With G0W0@ωB97X-D3(BJ)//ωB97X-D3(BJ), we obtain for gaseous PMe2Ph (name: dimethyl(phenyl)phosphine) (remark: not checked against measurements) a negative of the energy of occupied level 16 relative to vacuum, counted from the highest, degenerate levels grouped of 22.4 eV, a negative of the energy of occupied level 17 relative to vacuum, counted from the highest, degenerate levels grouped of 23.1 eV, a negative of the energy of occupied level 18 relative to vacuum, counted from the highest, degenerate levels grouped of 23.5 eV, a negative of the energy of occupied level 19 relative to vacuum, counted from the highest, degenerate levels grouped of 24.1 eV and a negative of the energy of occupied level 20 relative to vacuum, counted from the highest, degenerate levels grouped of 26.3 eV.